{"compound": "Co3IrPd", "space_group": "P2/m, no. 10", "method": "SevenNet-0 (machine-learned potential)", "bulk modulus K [GPa]": 195}
{"compound": "KNa3H4", "space_group": "Pm-3m", "method": "GGA-PBE", "bulk modulus K [GPa]": 20}
{"compound": "ordered Sc0.5Ga0.5N", "space_group": "Pmn21, no. 31", "method": "PET-OMat-S (machine-learned potential)", "bulk modulus K [GPa]": 143}
{"compound": "Ti2NF2Br", "space_group": "Pmmm", "method": "GGA-PBEsol", "bulk modulus K [GPa]": 117}
{"compound": "AlCuNCl", "space_group": "P3m1, no. 156", "method": "GGA-PBE", "bulk modulus K [GPa]": 108}
{"compound": "Ag4Li4S3O", "space_group": "Imm2, no. 44", "method": "SevenNet-0 (machine-learned potential)", "bulk modulus K [GPa]": 36}
{"compound": "CuAgHf4", "space_group": "C2/m, no. 12", "method": "PET-MAD-S 1.6 (machine-learned potential)", "bulk modulus K [GPa]": 111}
{"compound": "Y3ScCu4", "space_group": "Im-3m", "method": "GGA-PBE", "bulk modulus K [GPa]": 74}